| compound | space group | case | theory | theoretical bandgap [eV] |
|---|---|---|---|---|
| Mo2 Nb1 W1 | No. 35 | (010) surface, thickness t = 6.8 Å | WC | 0.00 |